Calculated properties

## defect complex of an oxygen vacancy and an added hydrogen atom near the a-SiO2/a-InGaZnO4 heterointerface, z = 2.2 Å into amorphous InGaZnO4, with z = 0 at interface 2
r2SCAN results
remark: one site in one model; the defect moves or rebonds away from this site; an unsure charge correction; a lower structure may be missing; the passivant doesn't stay bonded at the defect; includes a wider rearrangement of the stack; not checked against measurements
H dissociation energy to interstitial H 6.0 Å into a-InGaZnO4, E_F at the VBM of a-InGaZnO4: 0.65 eV
binding energy of H relative to interstitial H at 6.0 Å into the amorphous InGaZnO4, positive for bound, E_F at the a-InGaZnO4 CBM: 0.65 eV